Cd4S4Se3Zn3 (R3m), substitutional bromine impurity at the sulfur site (site 3 of 4), 1 in 12 by r²SCAN -> length of lattice vector a 4.099 Å, cell length c 71.20 Å, mean dopant–neighbour distance over the 4 closest atoms 2.799 Å, per-atom volume change ΔV/V_0 1.902 %
TiNbAl2 (I-4m2), Hg substituting for Al (site 1 of 2), 1 in 18 by r²SCAN -> length of lattice vector a 3.880 Å, cell length c 8.805 Å, mean dopant–neighbour distance over the 12 closest atoms 2.910 Å, per-atom volume change ΔV/V_0 0.745 %
Sb3ScSe6 (Cm) by r2SCAN+D3(BJ) -> length of lattice vector a 6.891 Å, b-axis length 3.979 Å, cell length c 19.35 Å
ordered Hf0.5Zr0.5SnS4 (C2/m), substitutional chlorine impurity at the sulfur site (next to 1 Hf, 1 Sn and 1 Zr), 1 in 32 by r²SCAN -> length of lattice vector a 12.89 Å, b-axis length 7.354 Å, cell length c 7.352 Å, mean dopant–neighbour distance over the 3 closest atoms 2.801 Å, per-atom volume change ΔV/V_0 0.878 %
CoNiB (cobalt nickel boride) (Fdd2) by r²SCAN -> length of lattice vector a 7.867 Å, b-axis length 9.221 Å, cell length c 6.066 Å
ordered AgInS0.5Te1.5 (C2), substitutional chlorine impurity at the sulfur site, 1 in 4 by r²SCAN -> length of lattice vector a 14.09 Å, b-axis length 6.411 Å, cell length c 6.371 Å, mean dopant–neighbour distance over the 4 closest atoms 2.852 Å, per-atom volume change ΔV/V_0 2.132 %
intermetallic TiAu9 (C2/m), substitutional indium impurity at the gold site (site 2 of 5), 1 in 27 by r²SCAN -> length of lattice vector a 9.126 Å, b-axis length 4.076 Å, cell length c 9.366 Å, mean dopant–neighbour distance over the 12 closest atoms 2.933 Å, per-atom volume change ΔV/V_0 0.579 %
AsS (P212121) by r2SCAN+D3(BJ) -> length of lattice vector a 5.508 Å, b-axis length 8.377 Å, cell length c 9.615 Å
intermetallic Ag2Cu3Al5 (Cm), substitutional platinum impurity at the silver site (12-fold site), 16.7% Pt by r²SCAN -> length of lattice vector a 12.37 Å, b-axis length 4.151 Å, cell length c 7.144 Å, mean dopant–neighbour distance over the 12 closest atoms 2.736 Å, per-atom volume change ΔV/V_0 -0.849 %
GaSe, Cl substituting for Se in a sheet, 1 in 18 by r²SCAN -> length of lattice vector a 3.806 Å, separation of the outermost nuclei along the surface normal 4.762 Å, mean dopant–neighbour distance over the 3 closest atoms 2.553 Å, per-atom area change ΔA/A_0 1.398 %
CaCuBi2 (P4/nmm), Sb substituting for Bi (8-fold site), 1 in 16 by r²SCAN -> length of lattice vector a 4.531 Å, cell length c 10.01 Å, mean dopant–neighbour distance over the 8 closest atoms 3.314 Å, per-atom volume change ΔV/V_0 -0.535 %
AgZnBi (C2/m) by r²SCAN -> length of lattice vector a 8.064 Å, b-axis length 4.608 Å, cell length c 8.107 Å
CSeTa2Te (P3m1), substitutional silicon impurity at the carbon site, 1 in 7 by r2SCAN+D3(BJ) -> length of lattice vector a 3.411 Å, cell length c 9.332 Å, mean dopant–neighbour distance over the 6 closest atoms 2.475 Å, per-atom volume change ΔV/V_0 2.836 %
SnGe3Te4 (Pm), B substituting for Ge (site 2 of 3), 1 in 12 by r2SCAN+rVV10 -> length of lattice vector a 7.292 Å, b-axis length 4.208 Å, cell length c 7.802 Å, mean dopant–neighbour distance over the 3 closest atoms 2.276 Å, per-atom volume change ΔV/V_0 -0.915 %
VPd2NiGe2 (P-4m2) by r²SCAN -> length of lattice vector a 3.625 Å, cell length c 6.622 Å
ordered TiS0.5Te1.5 (Pm), substitutional antimony impurity at the tellurium site (site 2 of 3), 1 in 12 by r2SCAN+D3(BJ) -> length of lattice vector a 6.377 Å, b-axis length 3.657 Å, cell length c 6.457 Å, mean dopant–neighbour distance over the 3 closest atoms 2.744 Å, per-atom volume change ΔV/V_0 -1.610 %
Au3SnP7 (gold tin phosphide) (P21/m), substitutional aluminum impurity at the tin site, 1 in 4 by r²SCAN -> length of lattice vector a 6.316 Å, b-axis length 10.96 Å, cell length c 6.436 Å, mean dopant–neighbour distance over the 6 closest atoms 2.580 Å, per-atom volume change ΔV/V_0 -1.381 %
BaZnGe3 (barium zinc germanide) (I4mm) by r²SCAN -> length of lattice vector a 4.740 Å, cell length c 10.04 Å
Ag2InSnTe4 (silver indium tin telluride) (I-42m), substitutional lead impurity at the silver site, 1 in 8 by r²SCAN -> length of lattice vector a 6.673 Å, cell length c 13.07 Å, mean dopant–neighbour distance over the 4 closest atoms 3.130 Å, per-atom volume change ΔV/V_0 3.434 %
BrO4Y3 (Cmcm) by HSE -> length of lattice vector a 4.061 Å, b-axis length 11.70 Å, cell length c 11.59 Å
intermetallic TaPt6Ga (P4/mmm) by r²SCAN -> length of lattice vector a 3.950 Å, cell length c 7.860 Å
intermetallic Mg4La5Ag (P4/mmm) by r²SCAN -> length of lattice vector a 3.957 Å, cell length c 19.60 Å
1T-S2Ti, substitutional bromine impurity at the sulfur site, 25% Br by r2SCAN+D3(BJ) -> length of lattice vector a 3.431 Å, cell length c 5.892 Å, mean dopant–neighbour distance over the 3 closest atoms 2.630 Å, per-atom volume change ΔV/V_0 5.085 %
FIn2La6N (Fm-3m), substitutional germanium impurity at the indium site, 1 in 8 by r²SCAN -> length of lattice vector a 10.23 Å, mean dopant–neighbour distance over the 12 closest atoms 3.559 Å, per-atom volume change ΔV/V_0 -1.025 %